First-principles data

Task: estimate the PBEsol ΔSCF on r2SCAN+rVV10 geometries result for a surface O atom (bonded to Si, and to Sn of the adsorbate; 0.1 Å above the adsorbate-free surface's top heavy atom) beside the adsorbed product of the step O-H* + Sn(NMe2)4 → O-Sn(NMe2)3* + HNMe2 on α-cristobalite SiO2(101) with 4.9 single silanols per nm² (coverage 0.61 per nm²) (remark: its lab check passed, but had no case like this; the product may have lower forms).
Answer: O 1s core-electron binding energy (CEBE) from the adsorbate-free substrate's vacuum level on a scale anchored to one measured line 537.21 eV and O 1s binding energy shift relative to the substrate peak -0.73 eV

Task: estimate the ωB97M(2)//PBE0-D3(BJ) result for the gas-phase reaction Mo(OtBu)6 + H2O → Mo(OH)(OtBu)5 + tBuOH (remark: not checked against measurements).
Answer: ΔH_298K for the reaction -0.1 kJ/mol